Task: estimate the RPBE//rev-vdW-DF2 result for the reaction NiCp2(g) + 10 HCOOH(g) → Ni(s) + 20 CO(g) + 15 H2(g) (remark: this method missed its lab check, putting depositions too far uphill).
Answer: ZPE-uncorrected reaction energy (electronic energies only) 19.06 eV, reaction free energy at 200 °C with each gas at 1 bar -0.78 eV, reaction free energy at 300 °C with each gas at 1 bar -4.10 eV and reaction free energy at 400 °C with each gas at 1 bar -7.43 eV

Task: estimate the r²SCAN+rVV10//rev-vdW-DF2 result for the reaction 3 HfSi(s) + SiH3CH3(g) → 2 HfSi2(s) + HfC(s) + 3 H2(g) (remark: not checked against measurements).
Answer: ZPE-uncorrected reaction energy (electronic energies only) 0.24 eV, reaction free energy at 200 °C with each gas at 1 bar -1.06 eV, reaction free energy at 300 °C with each gas at 1 bar -1.26 eV and reaction free energy at 400 °C with each gas at 1 bar -1.46 eV

Task: estimate the optB88-vdW//rev-vdW-DF2 result for the reaction Cu(hfac)(cod)(g) + 1/2 [AlI3]2(g) + 10 H2(g) → CuAl(s) + cod(g) + CH3CCH(g) + C2H4(g) + 2 H2O(g) + 6 HF(g) + 3 HI(g) (cod: 1,5-cyclooctadiene, hfac: hexafluoroacetylacetonate) (remark: this method missed its lab check, putting depositions too far uphill).
Answer: ZPE-uncorrected reaction energy (electronic energies only) 0.67 eV, reaction free energy at 200 °C with each gas at 1 bar -1.31 eV, reaction free energy at 300 °C with each gas at 1 bar -1.93 eV and reaction free energy at 400 °C with each gas at 1 bar -2.51 eV

Task: estimate the rev-vdW-DF2 result for the reaction Pt(MeCp)(CH3)3(g) + 9 H2O(g) → Pt(s) + 9 CO(g) + 17 H2(g) (remark: this method missed its lab check, putting depositions too far uphill).
Answer: ZPE-uncorrected reaction energy (electronic energies only) 14.98 eV, reaction free energy at 200 °C with each gas at 1 bar 1.78 eV, reaction free energy at 300 °C with each gas at 1 bar -0.24 eV and reaction free energy at 400 °C with each gas at 1 bar -2.29 eV

Task: estimate the optB88-vdW//rev-vdW-DF2 result for the reaction Ir(hfac)(CO)2(g) + 2 HCOOH(g) → Ir(s) + CF3CHO(g) + 7 CO(g) + 1/2 H2(g) + 3 HF(g) (hfac: hexafluoroacetylacetonate) (remark: this method missed its lab check, putting depositions too far uphill).
Answer: ZPE-uncorrected reaction energy (electronic energies only) 5.68 eV, reaction free energy at 200 °C with each gas at 1 bar -1.33 eV, reaction free energy at 300 °C with each gas at 1 bar -2.63 eV and reaction free energy at 400 °C with each gas at 1 bar -3.93 eV

Task: estimate the optB88-vdW//rev-vdW-DF2 result for the reaction MoO2Cl2(g) + 5/2 SiH4(g) → MoSi2(s) + 1/2 SiCl4(g) + 3 H2(g) + 2 H2O(g) (remark: this method missed its lab check, putting depositions too far uphill).
Answer: ZPE-uncorrected reaction energy (electronic energies only) -2.16 eV, reaction free energy at 200 °C with each gas at 1 bar -2.80 eV, reaction free energy at 300 °C with each gas at 1 bar -2.97 eV and reaction free energy at 400 °C with each gas at 1 bar -3.16 eV

Task: estimate the r²SCAN+rVV10//rev-vdW-DF2 result for the gas–solid reaction 5 Ti[N(CH3)2]4(g) + 9 SiH2Cl2(g) ⟶ Ti5Si3(s) + 6 SiHCl3(g) + 20 CH3NCH2(g) + 16 H2(g) (remark: this method missed its lab check, putting depositions too far uphill).
Answer: ZPE-uncorrected reaction energy (electronic energies only) 28.97 eV, reaction free energy at 200 °C with each gas at 1 bar 7.45 eV, reaction free energy at 300 °C with each gas at 1 bar 3.72 eV and reaction free energy at 400 °C with each gas at 1 bar -0.05 eV

Task: estimate the rev-vdW-DF2 result for the reaction 2 Ni(iPr-amd)2(g) + 6 Al(CH3)2Cl(g) → Ni2Al3(s) + 3 Al(CH3)Cl2(g) + 2 HiPr-amd(g) + 2 CH3CHCH2(g) + 2 CH3CCH(g) + 2 CH3CN(g) + 7/2 C2H2(g) + 2 HCN(g) + 12 H2(g) (HiPr-amd: N,N'-diisopropylacetamidine, iPr-amd: N,N'-diisopropylacetamidinate) (remark: this method missed its lab check, putting depositions too far uphill).
Answer: ZPE-uncorrected reaction energy (electronic energies only) 19.14 eV, reaction free energy at 200 °C with each gas at 1 bar 2.84 eV, reaction free energy at 300 °C with each gas at 1 bar 0.08 eV and reaction free energy at 400 °C with each gas at 1 bar -2.70 eV